Computed values

compound  functional  remark  result
Au(100) [Fm3̄m] on La₂O₃(011̄1) [P3̄m1], fit 3  r2SCAN+rVV10  this method failed a lab check: work of separation  work of separation 0.922 J/m²
BaS(100) [Fm3̄m] on La₂Si₂O₇(100) [P2₁/c]  r2SCAN+rVV10  -  work of separation 0.477 J/m²; shortest distance across 2.63 Å; interface dipole 0.972 eV
ScPt₃(110) [Pm3̄m] on CdS(110) [F4̄3m]  r2SCAN+rVV10  this method failed a lab check: work of separation  work of separation 2.08 J/m²
P63/mmc Mg(10-10) on Pmc21 AlGaN2(010) [wurtzite (10-10)]  r2SCAN+rVV10  this method failed a lab check: work of separation  work of separation 2.25 J/m²